Computed values

With r²SCAN+U, we obtain for trigonal LaMnAlO₄ (P3) a ΔHf of -3.17 eV per atom.
Calculations on triclinic CrBi₃As (P-1) with r²SCAN+rVV10 yield a ΔHf of -0.09 eV per atom.
Calculations on rhombohedral SrZr₂N₂S₂ (R-3m) with r2SCAN meta-GGA yield a ΔHf of -2.01 eV per atom.
In the lab, VI3 (BiI3 type, R-3) shows a formation enthalpy of -67 kcal/mol (298 K). Calculations on VI3 (P63/mcm) with r²SCAN+U+rVV10 yield a ΔHf of -0.55 eV per atom.
In the lab, V2O3 (R-3c) shows a formation enthalpy of -290 kcal/mol, or -2.515 eV/atom (298 K). Calculations on cubic V₂O₃ (Ia-3) with r2SCAN meta-GGA yield a ΔHf of -2.63 eV per atom.
With r2SCAN meta-GGA, we obtain for triclinic Cs₄NaPbNS₃ (P1) a ΔHf of -0.98 eV per atom.
Calculations on trigonal SrBiRuO₆ (P312) with r2SCAN meta-GGA yield a ΔHf of -1.57 eV per atom.
Calculations on Zr4As4F7 (C2/m) (no spin) with r²SCAN+rVV10 yield a ΔHf of -2.71 eV per atom.
With r2SCAN meta-GGA, we obtain for tetragonal Ti₃FeCo₄B₂ (P4/mbm) a ΔHf of -0.47 eV per atom.
Calculations on orthorhombic TiGe (Pnma) (NM calculation) with r2SCAN meta-GGA yield a ΔHf of -0.63 eV per atom.
With r2SCAN meta-GGA, we obtain for tetragonal LaFe₂Co₁₁ (P4/mbm) a ΔHf of -0.03 eV per atom.
Calculations on CuAuSe (P21) (no spin) with r²SCAN+rVV10 yield a ΔHf of -0.05 eV per atom.